C3H6O2 in #62 / r2SCAN+rVV10 / calculated energy gap 4.27 eV
V3C in #63 / r²SCAN / mean Bader charge on vanadium atoms 0.61 e / mean Bader charge on carbon atoms -1.82 e